NbNiCu [Immm] | r2SCAN meta-GGA | enthalpy of formation: -0.09 eV/atom
tetragonal GaIr4Sr2Ge3 [P-4m2, no. 115] | r2SCAN meta-GGA | modulus of rigidity (G): 52.4 GPa | modulus of elasticity: 139 GPa | ν: 0.33 | ρ_calc: 10.9 g cm⁻³ | K: 136 GPa | universal elastic anisotropy index: 0.09
tetragonal NpCs4S4 [I-42m, no. 121] | r2SCAN+rVV10 | electron density-of-states effective mass: 19 mₑ | effective conduction band density of states (300 K): 2.1e+21 cm^-3 | ΔE to next CB (same spin): 0.10 eV | hole mass: 44 mₑ | hole DOS effective mass: 19 mₑ | effective DOS Nv (T = 300 K): 2e+21 cm^-3
monoclinic Np2ZnRb2S6 [C2/m, no. 12] | r2SCAN+rVV10 | shortest Zn–S bond length: 2.39 Å | shortest Np–S bond length: 2.66 Å | shortest Rb–S bond length: 3.28 Å
rhombohedral Pt2NiMg4 [R-3m, no. 166] | r2SCAN meta-GGA | N_3d(EF) of Ni in states/(eV·Ni atom): 0.58 | N_5d(EF) of Pt in states/(eV·Pt atom): 0.12
Mg4CuIn3 [P4/mmm] | r2SCAN meta-GGA (remark: metallic, and in good metals electrons carry most of the heat) | Pugh ratio (K/G): 3.00 | longitudinal sound velocity: 3.86 km s⁻¹ | transverse elastic wave velocity vt: 1.85 km s⁻¹ | mean acoustic wave velocity: 2.08 km s⁻¹ | TD: 226 K | minimum lattice thermal conductivity: 0.56 W/m·K
triclinic C22H24N6O12Zn2 [P-1, no. 2] | r2SCAN+rVV10 | enthalpy of formation: -0.47 eV/atom
tetragonal InIr5Y2Si2 [P4/mbm, no. 127] | r2SCAN meta-GGA | EFG Vzz (Y): -2.92 ×10²¹ V/m² | EFG asymmetry parameter η at the Y site: 0.80 | EFG Vzz (In): 4.00 ×10²¹ V/m² | EFG asymmetry parameter η at the In site: 0.00 | absolute value of eQV_zz/h at the indium nucleus: 74.6 MHz | position of the highest-frequency peak in the indium NQR spectrum: 12.4 MHz
Ba2CaS2I2 [I4/mmm] | r2SCAN+rVV10 | electron effective mass in the ab plane: 0.94 mₑ | electron mass parallel to the c-axis: 0.47 mₑ
Co2Pt2O7 [Fd-3m] | r2SCAN+U | shortest Pt–O bond length: 1.96 Å | shortest Co–O bond length: 2.10 Å
tetragonal CmFePO [P4/nmm, no. 129] | r2SCAN meta-GGA | bare plasma frequency ωpl: 0.47 eV | Fermi velocity vF (rms): 2.20 ×10⁵ m/s | product of resistivity and mean free path: 564 ×10⁻¹⁶ Ω m² | smallest intraband plasma frequency: 0.08 eV | plasma frequency along the direction where it is highest: 0.57 eV | resistivity–mean free path product along the best axis: 383 ×10⁻¹⁶ Ω m²
tetragonal Zn5RuNi2Mg2 [P4/mbm, no. 127] | r2SCAN meta-GGA | DOS(EF): 0.29 per eV per atom
Ba3U2SnS9 [P-3m1] | r2SCAN+rVV10 | average volume of barium atoms by Bader partitioning: 29.7 Å³ | average volume of uranium atoms by Bader partitioning: 17.9 Å³ | average volume of tin atoms by Bader partitioning: 15.5 Å³ | average volume of sulfur atoms by Bader partitioning: 30.4 Å³
monoclinic ScLa2K3S6 [C2/m, no. 12] | r2SCAN+rVV10 | atomic volume: 26.7 Å³ per atom
As2P [P1] | r2SCAN shifted to the HSE06 gap | theoretical energy difference ΔE (absorption onset minus band gap): 0.32 eV | E_onset (direct absorption, α = 10/μm): 1.94 eV | direct-transition absorption coefficient α(589 nm): 18 per μm | ideal PCE at 0.5 μm absorber thickness (direct transitions only): 23.7 %
KNa4Cl5 [R-3m] | r2SCAN meta-GGA | EFG Vzz (K): -1.72 ×10²¹ V/m² | EFG asymmetry parameter η at the K site: 0.00 | absolute value of eQV_zz/h at the potassium nucleus: 2.50 MHz | position of the highest-frequency peak in the potassium NQR spectrum: 1.25 MHz